Ru₃Ga₄ (C2/m, #12), Ag_{Ru} defect (8-fold site), doped with 6.67% silver and biaxially strained by -0.5% in the (100) plane / PBEsol / DOS near E_F (about ±0.4 eV) 0.687 states/eV per atom
rutile titanium(IV) oxide(100) slab (P4₂/mnm, #136), 9.2-Å-thick slab / PBE / electron affinity (EA) 5.3 eV [experiment: TiO2 (rutile, P42/mnm): electron affinity 4 eV]
Zr₃Ta₃Al₂C₄ (P3̄m1, #164) / PBEsol / heat of formation -0.7 eV atom⁻¹
SbGaSe₂Te (R3m, #160) / PBE+D3(BJ) / heat of formation -0.3 eV atom⁻¹